DFT results

Cs2NaScH6 (space group Fm-3m), (110) surface, 6.3 Å film
functional: HSE06
CBM depth below vacuum: 1.15 eV

monoclinic ordered SnMoS2.5Se1.5 (space group No. 8), 2D sheet, number of layers: 2
functional: TM
remark: doubtful
CBM depth below vacuum: 5.01 eV

SiTe2, sheet
functional: PBEsol
remark: doubtful: it relaxed to a cell whose proportions differ from the given one's by over 8%
CBM depth below vacuum: 3.88 eV

GeTe2, (001) film, about 12 Å thick, with Se for the outermost Te
functional: BEEF-vdW
CBM depth below vacuum: 4.97 eV

PtS2Cl2 (space group C2/m), sheet, 3 layers
functional: vdW-DF2
CBM depth below vacuum: 6.34 eV

tetragonal MgC2 (space group No. 136), (100) slab, slab thickness = 11.8 Å
functional: LDA
CBM depth below vacuum: 4.33 eV

rhombohedral Na3LaCl6 (space group No. 148), (11-20) slab, slab thickness = 10.5 Å
functional: HSE12s
CBM depth below vacuum: 2.15 eV

orthorhombic InSbTe3 (space group No. 62), 2D sheet, number of layers: 2
functional: LDA
CBM depth below vacuum: 4.68 eV

GdSI, Bi substituting for S in a sheet, 1 in 12
functional: HSE06
remark: doubtful
CBM depth below vacuum: 5.04 eV

cubic Cs2NaAlF6, (110) slab, slab thickness = 6.1 Å
functional: PBEsol
CBM depth below vacuum: 1.64 eV

rhombohedral Ga3Al2N3P2 (space group No. 160), (11-20) slab, slab thickness = 6.8 Å
functional: r2SCAN
CBM depth below vacuum: 3.96 eV

trigonal Y2ScN3 (space group No. 164), (11-20) slab, slab thickness = 6.7 Å
functional: SOGGA
CBM depth below vacuum: 1.96 eV

Ba2AuSb (space group Fm-3m), (110) surface, 14.3 Å film
functional: PBEsol+D3
CBM depth below vacuum: 2.70 eV

monoclinic CaTl2Br4 (space group No. 12), (100) slab, slab thickness = 12.2 Å
functional: r2SCAN
CBM depth below vacuum: 2.68 eV

monoclinic AgZnGaSe3 (space group No. 8), (010) slab, slab thickness = 8.0 Å
functional: r2SCAN
CBM depth below vacuum: 3.90 eV

rhombohedral ordered Mg0.4Zn0.6S0.8Te0.2 (space group No. 160), (11-20) slab, slab thickness = 3.9 Å
functional: r2SCAN
CBM depth below vacuum: 3.14 eV

monoclinic ordered PbS0.2Te0.8 (space group No. 12), (010) slab, slab thickness = 9.0 Å
functional: r2SCAN
CBM depth below vacuum: 3.65 eV

trigonal LiTl2GaF6 (space group No. 164), (11-20) slab, slab thickness = 11.7 Å
functional: LDA
CBM depth below vacuum: 2.82 eV

tetragonal CdSe (space group No. 136), (001) slab, slab thickness = 10.8 Å
functional: r2SCAN
CBM depth below vacuum: 4.21 eV
experimental value: CdSe (hexagonal, P63mc): electron affinity = 4.95 eV

LuH2Br, 2D sheet
functional: LDA
CBM depth below vacuum: 3.43 eV

AuPS2, neutral vacant phosphorus site (Va_{P}) in a sheet, 32 atoms per supercell
functional: r2SCAN
remark: doubtful
CBM depth below vacuum: 5.37 eV

tetragonal LaRhAsF (space group No. 129), (101) slab, slab thickness = 3.6 Å
functional: r2SCAN
CBM depth below vacuum: 3.66 eV

Fr2Se, (110)-cut slab, approx. thickness 15 Å, Rb instead of the outermost Fr
functional: r2SCAN
CBM depth below vacuum: 1.89 eV

orthorhombic ordered Mg0.5Zn0.5O (space group No. 59), (100) slab, slab thickness = 7.5 Å
functional: LDA
CBM depth below vacuum: 4.02 eV

blossite (Cu2V2O7), (010) slab, slab thickness = 15.2 Å
functional: r2SCAN
remark: not the ground state
CBM depth below vacuum: 6.22 eV

monoclinic Tl2HgBr4 (space group No. 12), (110) slab, slab thickness = 8.4 Å
functional: SCAN
CBM depth below vacuum: 3.53 eV

BaPb2F5I (space group P4/nmm), (100) surface, 12.0 Å film
functional: PBEsol
CBM depth below vacuum: 3.50 eV

monoclinic AcHO2 (space group No. 4), (100) slab, slab thickness = 4.2 Å
functional: optB86b-vdW
CBM depth below vacuum: 1.94 eV

ilmenite NiTiO3, (11-20) slab, slab thickness = 10.0 Å
functional: HISS
remark: not the ground state
CBM depth below vacuum: 3.79 eV

NaO (space group Immm), (010) surface, 9.7 Å film
functional: PBEsol
CBM depth below vacuum: 2.14 eV

orthorhombic MgLa2O4 (space group No. 64), (110) slab, slab thickness = 10.0 Å
functional: v2-sregTM
CBM depth below vacuum: 1.58 eV

trigonal CdZn2S2Te (space group No. 156), (11-20) slab, slab thickness = 8.1 Å
functional: SG4
CBM depth below vacuum: 3.79 eV